First-principles data

Formula; Case; Theory; Remark; Si 2p3/2 binding energy (referenced to the Fermi level, calibrated to one measured line) [eV]; Silicon 2p3/2 core-electron binding energy shift (ΔCEBE) from the same level in the substrate [eV]; Initial-state contribution to the substrate-referenced silicon 2p3/2 binding-energy shift [eV]; ΔBE_final(Si 2p3/2) vs. substrate peak [eV]
Si-terminated bare CoSi2(111) surface (outermost trilayer Si-Co-Si); "surface Si atom (bonded to 3 Co and 2 Si, and to O of the adsorbate; 0.1 Å below the adsorbate-free surface's top heavy atom) beside intact adsorbed W(CO)6, areal coverage of 0.91 per square nanometer"; r²SCAN ΔSCF on r²SCAN+rVV10 geometries; "its lab check passed, but had no case like this; partly dissociated, with a bond stretched by over 18%; at best metastable, as a reacted form is lower"; 99.64; 0.26; 0.27; -0.01